DFT results

| compound | system | method | remark | quadrupole coupling C_Q of ¹⁷O [MHz] |
|---|---|---|---|---|
| a-InGaZnO4 (low density, 5.53 g/cc) | O atom (bonded to 3 In and 1 Zn; 3.35 Å from the defect) at an O vacancy holding one H (charge +1; as H on metal; the missing O was bonded to 1 Ga and 2 Zn; nearest metals Ga at 1.7 Å, Zn at 2.0 Å, Ga at 3.0 Å, Zn at 3.1 Å and Ga at 3.7 Å) | HSE06 on r2SCAN geometries | such values missed their lab check; a learned potential made the glass | -2.61 |